Simulation summary

We ran ωB97M-V/SMD//B3LYP-D4 on the second intermediate in the aqueous cleavage of the Si-Si bond of SiH2-Si on an edge of a ten-atom cage cut from silicon and capped with H, as on a (100) face (a cluster model of silicon) by OH⁻ (3 further explicit waters, etchant at 1 mol/L, associative path; at this point: with the bond broken and a new group on the center) and found that its intrinsic atomic orbital charge on the central Si is 0.86 e, its intrinsic atomic orbital charge on the leaving Si is -0.39 e and its Si-O Wiberg bond order (new bond) is 0.73. We ran transition-state theory on rev-vdW-DF2//r2SCAN+rVV10 (no better than guessing on published processes) on the initial uptake of SiH3Cl with no inhibitor on Si(100)-(2×1), with one Cl on each dimer atom versus amorphous SiO2 with 4.1 OH per nm² (precursor at 10 Pa) (remark: this method missed its lab check on sticking probabilities; first steps on ideal surfaces, not a film's selectivity; one patch of a glass that a learned potential made; the limits are for a further step that takes 1 s or no time; the slab has a lower form; this approach missed its lab check on selectivity) and found that its lower limit of log10 of the uptake rate on Cl-terminated Si over that on SiO2 (400 °C) is -20.6, its lower limit of log10 of the uptake rate on Cl-terminated Si over that on SiO2 (500 °C) is -19.7, its lower limit of log10 of the uptake rate on Cl-terminated Si over that on SiO2 (600 °C) is -19.0, its upper limit of log10 of the uptake rate on Cl-terminated Si over that on SiO2 (400 °C) is -5.0, its upper limit of log10 of the uptake rate on Cl-terminated Si over that on SiO2 (500 °C) is -4.3 and its upper limit of log10 of the uptake rate on Cl-terminated Si over that on SiO2 (600 °C) is -3.8.